Simulation summary

Within r²SCAN, ZnAl2Se4 in No. 121 is found to have a lowest Γ-point phonon frequency excluding acoustic modes (imaginary reported as negative) of 92.00 cm⁻¹.
Within WC, TiTa5Pt2 in No. 115 (remark: doubtful: it includes the strain energy of another functional's geometry) is found to have a formation energy of -0.48 eV per atom.
Within HSE, Co2SbAsS2 in No. 4 is found to have a theoretical bandgap energy of 1.48 eV.
CaLaNS in No. 160 was studied in PET-MAD-S 1.6 (machine-learned potential), where its B0 equals 78 GPa.
RuIn3 in P42/mnm was studied in PET-OMat-S (machine-learned potential) (remark: without LO-TO splitting), where its highest Γ-point phonon frequency equals 234 cm⁻¹.
Within r2SCAN+D3(BJ), 2H-NbS2 is found to have a cell volume per atom of 19.2 Å^3/atom.
rutile-type MgH2 (at 4.5 GPa) was studied in GGA-PBEsol (remark: without LO-TO splitting), where its highest Γ-point phonon frequency equals 1602 cm⁻¹.
Within rVV10, Co3NiF4Br4 in No. 8 is found to have a maximum zone-centre phonon frequency ω_max of the modelled cell of 357.3 cm⁻¹, a maximum site-projected spin moment of 2.517 μ_B and a formation energy referenced to the P21/m phases of CoFBr and NiFBr of 4.573 meV per atom.
Within HSE, InSeH in No. 2 (with the lattice vectors of AuSeH) is found to have a D(E) averaged from about 0.2 eV below to about 0.2 eV above EF of 0.249 states/eV per atom.
Within LDA, Zr3STe5 in No. 156 is found to have a cell volume per atom of 26.6 Å^3/atom.
YScCu2O4 in No. 164 was studied in r²SCAN (remark: doubtful: two programs disagree under PBEsol), where its directionally averaged hole effective mass (harmonic mean) equals 4.672 mₑ.
Within GGA-PBEsol, scheelite LuVO4 (under biaxial strain of +2.4% in the (110) plane, other dimensions fixed) is found to have a lowest Γ-point phonon frequency excluding acoustic modes (imaginary reported as negative) of 94.44 cm⁻¹, a mean clamped-ion dielectric constant of 5.186 and a polarization-averaged long-wavelength refractive index of 2.277.
Within r²SCAN, Ba3As2P4N8O6 in P-1 (+1.2% uniaxial strain along [001]) is found to have a longest Ba bond length in the first coordination shell of 3.217 Å and a mean ε_trans of -0.298 %.
Within WC, MgO (+1% strain applied along the [111] axis) is found to have a strain energy of 0.977 meV per atom and a uniaxial stress (+ tensile, − compressive) of 3.321 GPa.
Within r²SCAN, La2Pd2PBiO2 in No. 99 is found to have a second-order elastic constant C33 of 78.40 GPa, a second-order elastic constant C44 of 31.07 GPa, a Poisson's ratio (Hill) of 0.319, a polycrystalline longitudinal sound velocity of 3.890 km s⁻¹, a S-wave velocity of the polycrystalline material of 2.005 km s⁻¹ and a θD from elastic constants of 247.1 K.
Within HSE, Sc2CuAl3 in P-6m2 is found to have a cell volume per atom of 17.8 Å^3/atom.